[r2SCAN+rVV10//rev-vdW-DF2] conversion of surface-bound HCOOH to surface-bound COOH and one H adatom on Rh(111) with acac preadsorbed at an areal density of 1.9 nm⁻², 1.57 nm² cell, acac: acetylacetonate (remark: the same calculation in rev-vdW-DF2 missed its lab check on clean surfaces' barriers; the slab's lower magnetic state isn't used): activation energy from the adsorbed reactant = 0.29 eV, reverse activation energy relative to the separately adsorbed products = 1.20 eV
[r2SCAN+rVV10//rev-vdW-DF2] CCHCHCHCO(ads) → CCHCHCHC(ads) + O(ads) on the Ir(100) surface (remark: the same calculation in rev-vdW-DF2 missed its lab check): activation energy from the adsorbed reactant = 0.67 eV
[optB88-vdW//rev-vdW-DF2] splitting of surface-bound CH3CH(CH3)OH into surface-bound CH3CH(CH2)OH and one H adatom on Ru(0001) with C6H5C2H5 preadsorbed at an areal density of 1.3 nm⁻², 1.59 nm² cell, PhEt: ethylbenzene (remark: the same calculation in rev-vdW-DF2 missed its lab check on clean surfaces' barriers): activation energy from the adsorbed reactant = 0.85 eV
[rev-vdW-DF2] MoO2F2* dissociation to MoOF2* + O* on C2H5/Mo(110) with 3.6 C2H5 species/nm², supercell area of 1.12 nm² (remark: this method missed its lab check on clean surfaces' barriers; the layer rearranges into a higher form than its reference, and a lower one may exist): activation energy from the adsorbed reactant = 0.29 eV, apparent activation barrier, referenced to the gas-phase reactant = -3.63 eV